compound; space group; method; (ρλ)_max (worst transport axis) [×10⁻¹⁶ Ω m²]
monoclinic Rh5Fe; C2/m, No. 12; r2SCAN meta-GGA; 10.2
tetragonal CuAg2GeS4; I-4, No. 82; r2SCAN meta-GGA; 30.1